Crystal & Symmetry & System & Functional & Remark & Result \\
\hline
cubic BaSnO3 (100) covered by tetragonal CuAlTe2 (110), fit 3 & - & - & r²SCAN+rVV10 & - & ideal work of separation 1.41 J m⁻²; shortest nearest-neighbour distance across the interface 1.82 Å; interfacial dipole shift 1.15 eV \\
Fm-3m Pt(100) on R-3m LaCuO2(01-12) & - & - & r²SCAN+rVV10 & this method failed a lab check: work of separation & ideal work of separation 1.63 J m⁻² \\
CaMg5Zn2 & Immm & (121) surface & r²SCAN & - & surface energy 0.78 J m⁻² \\
monolayer α-In2Se3 (tetrahedral In down) on Ag(110) & - & - & r²SCAN+rVV10 & - & unrelaxed work of separation W_sep 0.577 J m⁻²; vertical separation dz at the interface 2.52 Å; contact work function 4.18 eV; sheet-induced vacuum level shift 1.26 eV \\
GaAs/Al0.3125Ga0.6875As0.75P0.25 heterostructure grown on AlAs(001) & - & - & HSE06 + spin-orbit coupling & - & electron barrier from GaAs into Al0.3125Ga0.6875As0.75P0.25 0.332 eV; hole barrier from GaAs into Al0.3125Ga0.6875As0.75P0.25 0.249 eV; computed energy gap of GaAs 1.27 eV; computed energy gap of Al0.3125Ga0.6875As0.75P0.25 1.85 eV \\
cubic BaSnO3 (100) deposited on cubic Li2AgSb (100) & - & - & r²SCAN+rVV10 with HSE06 band edges & - & hole barrier from BaSnO3 into Li2AgSb -3.57 eV; electron barrier from Li2AgSb into BaSnO3 -1.66 eV \\
cubic ZnSe (110) deposited on orthorhombic NiFe2O4 (100) [spinel (110)] & - & - & r²SCAN+rVV10 with HSE06 band edges & - & hole barrier from ZnSe into NiFe2O4 0.580 eV; electron barrier from NiFe2O4 into ZnSe 0.408 eV \\
Al2GaN3 & Cm, monoclinic & - & r²SCAN+rVV10 & - & bulk modulus 209 GPa \\
cubic Rb2PtCl6 (100) deposited on rhombohedral Al2O3 (01-12) & - & - & r²SCAN+rVV10 with HSE06 band edges & - & hole barrier from Rb2PtCl6 into Al2O3 0.918 eV; electron barrier from Al2O3 into Rb2PtCl6 -4.26 eV \\
Y3Ti on top of HfO2 & - & - & r²SCAN with HSE06 band edges & a learned potential made the glass; doubtful & Schottky barrier to the valence band 4.53 eV \\
film of cubic Ag (110) on cubic Y2Ti2O7 (110) & - & - & r²SCAN+rVV10 with HSE06 band edges & this method failed a lab check: a barrier's change between two metals on one substrate & Schottky barrier to the conduction band 0.885 eV; Schottky barrier to the valence band 3.62 eV \\
rhombohedral CaCN2 (01-12) covered by cubic LaS (100) & - & - & r²SCAN+rVV10 & - & shortest nearest-neighbour distance across the interface 2.80 Å; interfacial dipole shift 0.274 eV \\